## gaseous Zr(NMe2)2(OH), name: bis(dimethylamido)(hydroxo)zirconium
binary-encounter-Bethe (BEB) theory on G0W0 levels//ωB97X-D3(BJ) results
remark: not checked against measurements
total electron-impact ionization cross section at 50 eV: 24.4 Å²
total electron-impact ionization cross section at 70 eV: 25.6 Å²
total electron-impact ionization cross section at 100 eV: 24.8 Å²
total electron-impact ionization cross section at 200 eV: 19.6 Å²
total electron-impact ionization cross section at 500 eV: 11.5 Å²
total electron-impact ionization cross section at 1000 eV: 6.96 Å²